First-principles data

Y5Ag in P4/mmm, scandium substituting for yttrium (site 1 of 3), 1 in 20 by r2SCAN+SOC => substitutional energy 0.1 eV
SrAu2Ga2Sn, (11-20) slab, about 9 Å thick, with Cd for the outermost Au by HSE06 => E_vac − EF 3.6 eV
Hf4Fe4Ir2Rh2AlIn3 in Fmm2 by N12 => mean density of states in a window of roughly ±0.4 eV centred on EF 0.365 states/eV per atom, enthalpy of mixing ΔH_mix from the P-4m2 end members Hf2Fe2IrRhAl2 and Hf2Fe2IrRhIn2 4.582 meV per atom
Ge2STe(11-20) surface in R3m, 6.0 Å film by HSE06 => calculated band-gap energy 0.9 eV
Y2Sc4AlN7 in R-3m, neutral yttrium-site vacancy, 42-atom cell by PBEsol (remark: doubtful) => total spin magnetic moment of the cell 0.123 Bohr magnetons, largest atomic spin magnetic moment 0.016 Bohr magnetons
Ti6Si2CF6 in P-31m by rMS-RPBEl (remark: doubtful: it includes the strain energy of another functional's geometry) => enthalpy of mixing ΔH_mix from the P-3m1 end members Ti2CF2 and Ti2SiF2 110.4 meV per atom
Ag3Te(0001) surface in P6_3/mmc, 4.7 Å film by r2SCAN => calculated Eg (direct) 0.555 eV
HfZr3N4 in P4/mmm, phosphorus substituting for nitrogen (next to 6 Zr), 1 in 16 by r2SCAN (remark: doubtful) => substitutional energy 3.4 eV
Fe3Pt2Ni(010) surface in C2/m, 7.9 Å film by PBEsol => mean density of states in a window of roughly ±0.2 eV centred on EF 0.756 states/eV per atom, spin polarization near the Fermi level -65.12 %, largest atomic spin magnetic moment 3.038 Bohr magnetons
Sc4SnBiN2(11-20) surface in P-6m2, 8.3 Å film by EV93 => mean density of states in a window of roughly ±0.2 eV centred on EF 0.672 states/eV per atom
Ga5AlP3Sb3 in Pmm2, neutral phosphorus-site vacancy (site 3 of 3), 24-atom cell by r2SCAN => mean radial shift ⟨Δr⟩ of the defect's first neighbours (negative if inward) -0.076 angstrom, displacement d_max of the most displaced host atom 0.936 angstrom
Cu4SnSb in F-43m, arsenic substituting for tin, 1 in 4 by r2SCAN => mean density of states in a window of roughly ±0.4 eV centred on EF 0.335 states/eV per atom
K2SiP2 in Ibam, cesium substituting for potassium, 1 in 12 by LDA => calculated width of the largest electronic gap close to EF 0.987 eV, calculated HOMO-LUMO energy gap ΔEHL 0.987 eV
RhCuSe4(100) surface in P2/m, 19.2 Å film by PET-OMat-S (machine-learned potential) => γ_surf 0.4 J/m2
SrMgPdZn in R3m by MS0 => mean density of states in a window of roughly ±0.4 eV centred on EF 0.477 states/eV per atom
AuHS in Aem2, sheet, 2 layers by rVV10 => ionization potential 4.8 eV
Ta2N in P-31m, As substituting for N (site 2 of 2), 1 in 9 by rSCAN => mean density of states in a window of roughly ±0.4 eV centred on EF 0.377 states/eV per atom
AlB2-type tantalum diboride(10-11) surface, 16.6 Å film by PBEsol => γ_surf 1.9 J/m2
Sc2Zr2N3(001) surface in C2/m, 16.3 Å film by HISS+SOC => calculated band-gap energy 0.0 eV
Hf2ZrTiSe8 in P1, neutral Se vacancy (site 6 of 8), 24-atom cell, from the pure elements by rVV10 (remark: doubtful: it relaxed to a cell whose proportions differ from the given one's by over 8%) => E_form 2.8 eV
HfTa2Pt2S10 in P-1 by HISS+SOC => mean density of states in a window of roughly ±0.4 eV centred on EF 0.233 states/eV per atom
TiAu4 in C2/m, cobalt substituting for gold, 1 in 24 by vdW-DF-cx (remark: doubtful: it includes the strain energy of another functional's geometry) => substitutional energy 0.2 eV
Zn2SiF8 in C2/m by HISS => calculated Eg (direct) 9.005 eV
MgNi4O8 in R-3m, phosphorus substituting for oxygen (3-fold site), 1 in 16 by PBEsol (remark: not the ground state) => calculated HOMO-LUMO energy gap ΔEHL 0.000 eV